DFT results

With ωB97M-V//ωB97X-D3(BJ), we obtain for gaseous LaCp2(SH) (name: bis(cyclopentadienyl)(sulfanyl)lanthanum) a La 5d share of the extra electron's orbital in the relaxed anion of 48 %, a La 6s share of the extra electron's orbital in the relaxed anion of 27 %, a C 2p share of the extra electron's orbital in the relaxed anion of 8 %, a share of the extra electron's orbital in the relaxed anion that lies outside the free atoms' occupied shells of 16 % and a root-mean-square radius of the extra electron's orbital in the relaxed anion of 2.7 Å.